DFT results

rev-vdW-DF2 predicts that the reaction Ru(EtCp)* + O* → Ru(cyclo[C(CHCH3)CHCHCHCH])* + OH* on Ru(10-11) (remark: this method missed its lab check; the barrier may be too low, as DFT didn't follow the whole path) has a reaction barrier referenced to the separately adsorbed reactants of 1.46 eV.